r²SCAN predicts that Ba2Ag3InGe4 [P-4m2] has a plasma frequency of 3.87 eV, an rms band velocity at the Fermi level of 6.24 ×10⁵ m/s, a ρλ of 21.9 ×10⁻¹⁶ Ω m², an ωp,min of 2.20 eV, a maximum Drude plasma frequency of 4.47 eV and a ρ × λ (best axis) of 16.9 ×10⁻¹⁶ Ω m².

r²SCAN predicts that Nb6RhPt5 [Immm] has an elastic tensor component C44 of 153 GPa, an elastic tensor component C55 of 180 GPa and an elastic tensor component C66 of 154 GPa.

r2SCAN+rVV10 predicts that K₂AuU₂Se₆ [C2/m, no. 12] has a minimum Au–Se interatomic distance of 2.52 Å, a minimum U–Se interatomic distance of 2.72 Å and a minimum K–Se interatomic distance of 3.22 Å.

r²SCAN predicts that Cu₃SF₂ [Imm2, no. 44] has an average Cu Bader charge of 0.79 e, an average S Bader charge of -0.79 e and an average F Bader charge of -0.79 e.

r²SCAN predicts that Pd4Pt3Ga [C2/m] has a minimum Pd–Ga interatomic distance of 2.72 Å and a minimum Pd–Pt interatomic distance of 2.73 Å.

r²SCAN gives Pd9Sb2Te [P4/mmm] a worst-axis ρ0λ of 16.0 ×10⁻¹⁶ Ω m².

HSE gives Cs₃HoSc₂Te₆ [C2/m, no. 12] (remark: 4f levels left out) a calculated energy band gap of 1.65 eV.

r²SCAN predicts that CrPd₁₄Sn [P4/mmm, no. 123] has a worst-axis ρ0λ of 11.2 ×10⁻¹⁶ Ω m² and a current spin polarisation P of -1 %.